Task: estimate the r²SCAN+rVV10 result for the reaction [C6H4N3]* + MoO2Cl2 → Cl* + [C6H4N3]MoO2Cl at a full inhibitor layer of benzotriazole (bound by benzotriazole + OH* → C6H4N3* + H2O; 2.1 per nm²) on amorphous SiO2 with 4.1 OH per nm² (1.45 nm² cell) (remark: an unconfirmed saddle; one patch of a glass that a learned potential made; the slab has a lower form).
Answer: Bader charge of the reacting Si atom at the transition state 3.28 e, Bader charge of the reacting N atom at the transition state -0.15 e, Bader charge of the reacting Mo atom at the transition state 2.50 e and Bader charge of the reacting Cl atom at the transition state -0.73 e